Compound & Method & Remark & E_m(V_Ir) along [1-10] [eV] & E_m(V_Ir) along [11-2] [eV] & E_m of the Ir self-interstitial along [1-10] [eV] & E_m of the Ir self-interstitial along [11-2] [eV] \\
\hline
Ir self-diffusion along the Σ3 (111)[1-10] symmetric tilt grain boundary in fcc Ir & DFT-PBEsol & the same calculation in r2SCAN missed its lab check & 2.35 & 2.35 & 0.20 & 0.20 \\